DFT results

crystal	symmetry	system	functional	remark	result
AlInTeS5	P1	-	DSH	-	calculated bandgap energy 2.73 eV
BrPtSe	C2/m	-	r²SCAN	doubtful	hole effective mass (harmonic mean over directions) 1.562 m₀
Y3FeInS7	P63	-	r²SCAN	-	C33 132.9 GPa; C44 32.30 GPa; νH 0.279; polycrystalline longitudinal elastic wave velocity vl 5.115 km/s; polycrystalline shear wave velocity 2.833 km/s; elastic-constant Debye temperature TD 341.2 K
Bi2Cd2Sr	P-3m1	-	r²SCAN	-	ΔEf -0.50 eV/atom
AsAuZn	P4/nmm	-	PBEsol	doubtful	N(E) within ~0.4 eV of EF 0.400 states/eV per atom; energy relative to the ordered F-43m structure 37.86 meV atom⁻¹
C2H4S2	Pna21	+0.75% shear strain between [010] and [100]	r2SCAN+D4	doubtful: the cell may not be fully relaxed	conduction-band effective mass 2.47 m₀
Ag5LaSe4	C2/m	(100) in-plane biaxial strain of +1.6%, no out-of-plane cell relaxation	HSE06	-	calculated bandgap energy 0.60 eV
ordered Sr2.5Ca0.5Cd2	P4/mmm	-	PET-OMat-S (machine-learned potential)	-	ΔEf -0.27 eV/atom
C16H10ZnN4S4	C2	-1% (010) biaxial strain	LDA	-	calculated bandgap energy 2.63 eV
P3Ta2	C2/m	-	HSE06	-	ΔEf -0.67 eV/atom
BaIrO6Pt	P312	+0.5% (0001) biaxial strain	r2SCAN+rVV10	-	magnetic moment 0.33 μB per atom
CoCuO4	I4_1md	constrained to the IrCuO4 lattice	PET-OMat-S (machine-learned potential)	-	C44 33.56 GPa; νH 0.329; polycrystalline longitudinal elastic wave velocity vl 5.144 km/s; polycrystalline shear wave velocity 2.599 km/s; elastic-constant Debye temperature TD 395.2 K